Task: estimate the vdW-DF2 result for MgTa2C in R3m.
Answer: electronic DOS in a window of about ±0.2 eV centered on the Fermi energy 0.397 states/eV per atom and average band velocity magnitude at EF 2.937 10⁵ m/s